Simulation summary

According to PBE0-D3(BJ) on r²SCAN+rVV10 geometries, one Kr atom in SiO2 in non-crystalline form (remark: not checked against measurements; a learned potential made the glass) has an activation energy for permeation, from the gas phase to the top of the easiest path through the glass (median of 5 cells) of 1.62 eV and a diffusion energy barrier ΔE_diff (top of the easiest pathway through the glass, with the lowest-energy site as zero), median value for 5 cells of 1.88 eV.